crystal & space group & system & functional & result \\
\hline
NiAu$_4$Cu$_3$Sn$_4$ & #47 & - & HISS & DOS within ~0.4 eV of E$_F$ 0.265 states/eV per atom \\
WCo3Ni4 & I4/mmm & Fe substituting for Co (next to 4 Co and 8 Ni), 1 in 12 & PBEsol & DOS within ~0.4 eV of E$_F$ 1.096 states/eV per atom; electron spin polarization in an energy window around E$_F$ -32.01 %; total magnetic moment per cell 18.68 μ_B; maximum site-projected spin moment 2.716 μ_B \\
A15 Mo$_3$Si & - & $\mathrm{Ta_{Mo}}$ center, 1/24 substitution & r²SCAN & DOS within ~0.4 eV of E$_F$ 0.455 states/eV per atom \\
Y$_2$Au$_3$Ga$_4$Al & #21 & - & r2SCAN+SOC & DOS within ~0.4 eV of E$_F$ 0.331 states/eV per atom \\
Sc$_8$C$_5$ & #12 & - & r2SCAN+D3(BJ)-ATM & DOS within ~0.4 eV of E$_F$ 0.495 states/eV per atom \\
hexagonal Ta$_2$N & #162 & $\mathrm{Sc_{Ta}}$ center, 1/18 substitution & r²SCAN & DOS within ~0.4 eV of E$_F$ 0.288 states/eV per atom \\
TaWS$_4$ & #160 & neutral $\mathrm{V_{Ta}}$ center, cell size N$_{atoms}$ = 24 & rVV10 & DOS within ~0.4 eV of E$_F$ 0.305 states/eV per atom \\
Ti$_5$Ru$_8$Al$_3$ & #10 & $\mathrm{Zn_{Al}}$ center (site 2 of 2), 1/6 substitution & PBEsol & DOS within ~0.4 eV of E$_F$ 0.484 states/eV per atom \\